{"formula": "W (tungsten)", "sg": "Im-3m", "case": "[110] tensile deformation with full transverse and shear relaxation", "xc": "DFT-r2SCAN", "stiffness of the softest long-wavelength acoustic wave (at 15% tensile strain) [GPa]": 25.7, "stiffness of the softest long-wavelength acoustic wave (at 20% tensile strain) [GPa]": 7.2}